DFT results

antiperovskite InNSc$_{3}$ (uniaxial [001] strain of +1%) was studied in DFT (r2SCAN), where its mass density equals 4.895 g/cm3, its mean nearest-neighbor separation equals 2.417 Å, its minimum distance from Sc to its nearest neighbors equals 2.227 Å, its first-shell Sc bond distance (max.) equals 2.254 Å and its average Poisson strain equals -0.195 %. Os$_{3}$Pd$_{4}$ (C2/m) was studied in DFT (r2SCAN), where its mass density equals 16.35 g/cm3, its mean nearest-neighbor separation equals 2.638 Å, its cell length a equals 8.695 Å, its unit-cell edge length b equals 3.827 Å, its c equals 6.143 Å and its β (conventional cell) equals 98.14 degrees. Ag$_{2}$Ga$_{3}$Zn$_{3}$ (R32) was studied in DFT (r2SCAN), where its mass density equals 8.022 g/cm3, its mean nearest-neighbor separation equals 2.594 Å, its cell length a equals 7.159 Å, its c equals 8.689 Å and its mean bond length between the Ga site and its 14 nearest neighbours equals 2.936 Å. InSeO3H (P-1) was studied in DFT-PBEsol, where its mass density equals 5.028 g/cm3, its mean nearest-neighbor separation equals 1.752 Å, its cell length a equals 3.799 Å, its unit-cell edge length b equals 6.549 Å, its c equals 6.660 Å and its mean bond length between the H site and its 2 nearest neighbours equals 1.906 Å. Within DFT (r2SCAN), Ge$_{6}$Ni$_{7}$Zr$_{4}$ (Im$\bar{3}$m) is found to have a mass density of 8.177 g/cm3, a mean nearest-neighbor separation of 2.529 Å, a cell length a of 7.895 Å and a d$_{avg}$ (Ni site to first-shell neighbours) of 2.456 Å. Within DFT (r2SCAN), In$_{3}$MgRh$_{4}$ (Cmmm) is found to have a mass density of 10.07 g/cm3, a mean nearest-neighbor separation of 2.742 Å, a cell length a of 6.352 Å, a unit-cell edge length b of 12.69 Å, a c of 3.192 Å and a mean bond length between the In site and its 8 nearest neighbours of 2.754 Å. CoCu$_{4}$Hf (F$\bar{4}$3m) was studied in DFT-PBEsol, where its mass density equals 10.82 g/cm3, its mean nearest-neighbor separation equals 2.500 Å, its cell length a equals 6.709 Å and its mean bond length between the Hf site and its 16 nearest neighbours equals 2.813 Å. Within DFT (r2SCAN), ScIrRuB2 (I-4m2) is found to have a mass density of 9.790 g/cm3, a mean nearest-neighbor separation of 2.246 Å, a cell length a of 3.825 Å, a c of 8.343 Å and a mean bond length between the Ru site and its 4 nearest neighbours of 2.199 Å. Br$_{6}$CaIn (Fm$\bar{3}$m) was studied in DFT (r2SCAN), where its mass density equals 3.116 g/cm3, its mean nearest-neighbor separation equals 2.689 Å, its cell length a equals 11.06 Å and its mean bond length between the Br site and its 2 nearest neighbours equals 2.764 Å. Ti6CoZn (I4/mmm) was studied in DFT-PBEsol, where its mass density equals 5.630 g/cm3, its mean nearest-neighbor separation equals 2.684 Å, its cell length a equals 4.116 Å, its c equals 14.33 Å and its mean bond length between the Zn site and its 12 nearest neighbours equals 2.729 Å. Within DFT (r2SCAN), Hf4CO (I41md) is found to have a mass density of 13.04 g/cm3, a mean nearest-neighbor separation of 2.234 Å, a cell length a of 7.588 Å, a c of 6.564 Å and a mean bond length between the O site and its 6 nearest neighbours of 2.256 Å. Within DFT-PBEsol, iron monosilicide (FeSi) (P6/mmm) is found to have a mass density of 5.522 g/cm3, a mean nearest-neighbor separation of 2.362 Å, a cell length a of 4.787 Å, a c of 3.814 Å and a mean bond length between the Si site and its 6 nearest neighbours of 2.368 Å. Experimentally, FeSi (cubic, P213) has a density of 6.21 g/cm³. Nb$_{5}$S$_{2}$ (I4/mmm) was studied in r2SCAN+D3(BJ), where its mass density equals 7.438 g/cm3, its mean nearest-neighbor separation equals 2.605 Å, its cell length a equals 3.306 Å, its c equals 21.60 Å and its mean bond length between the S site and its 9 nearest neighbours equals 2.836 Å. Within rev-vdW-DF2, GeC (Imm2) is found to have a mass density of 4.412 g/cm3, a mean nearest-neighbor separation of 1.789 Å, a cell length a of 3.020 Å, a unit-cell edge length b of 14.20 Å, a c of 5.946 Å and a d$_{avg}$ (Ge site to first-shell neighbours) of 1.867 Å. Within DFT-PBEsol, Heusler Co$_{2}$FeGe (+2% biaxial strain parallel to (001)) is found to have a mass density of 8.969 g/cm3, a mean nearest-neighbor separation of 2.457 Å, a minimum distance from Co to its nearest neighbors of 2.457 Å, a first-shell Co bond distance (max.) of 2.457 Å and an out-of-plane strain ε$_{⊥}$ for the (001) orientation of -2.700 %. Within HSE06+D3, C$_{12}$H$_{12}$N$_{2}$S$_{2}$ (P$\bar{1}$) is found to have a mass density of 1.410 g/cm3, a mean nearest-neighbor separation of 1.189 Å, a cell length a of 6.750 Å, a unit-cell edge length b of 7.438 Å, a c of 7.378 Å and a d$_{avg}$ (S site to first-shell neighbours) of 1.754 Å.